[r2SCAN] InCuO3 [No. 160], (11-20) surface, t_film = 6.8 Å (remark: doubtful: the reference from which the result counts may be unsound): E_surf = 1.08 J m-2
[r2SCAN] Ag3Y3Si2Ge [No. 189], (10-10) surface, t_film = 18.1 Å: E_surf = 1.56 J m-2
[LDA] Ba2TeH2 [No. 139], (101) surface, t_film = 12.4 Å (remark: doubtful: it includes the strain energy of another functional's geometry): E_surf = 0.58 J m-2
[r2SCAN] ZrTiCrN3 [No. 107], (110) surface, t_film = 4.3 Å: E_surf = 1.32 J m-2
[HSE06] InGaNAs [R3m], (11-20) surface, 5.6 Å film (remark: doubtful: it includes the strain energy of another functional's geometry): E_surf = 0.42 J m-2
[r2SCAN+SOC] AlW2NbN4 [No. 156], (11-20) surface, t_film = 4.5 Å (remark: doubtful: it includes the strain energy of another functional's geometry): E_surf = 1.55 J m-2
[N12] ordered Sr0.5Ca0.5Te2 [No. 125], (100) surface, t_film = 3.4 Å: E_surf = 0.44 J m-2
[HSE06] Sr3Si2As4 [No. 15], (001) surface, t_film = 6.2 Å (remark: doubtful: it includes the strain energy of another functional's geometry): E_surf = 0.43 J m-2
[WC] Li4OBr2 [No. 139], (100) surface, t_film = 5.8 Å (remark: doubtful: it includes the strain energy of another functional's geometry): E_surf = 0.42 J m-2
[PBEsol] Al2Ca3Si2 [No. 71], (010) surface, t_film = 4.5 Å: E_surf = 0.92 J m-2
[r2SCAN] LiSeAsS [No. 8], (010) surface, t_film = 13.2 Å: E_surf = 0.17 J m-2
[HSE06] Co6Nb6Ta [No. 166], (10-11) surface, t_film = 12.6 Å (remark: doubtful: it includes the strain energy of another functional's geometry): E_surf = 3.07 J m-2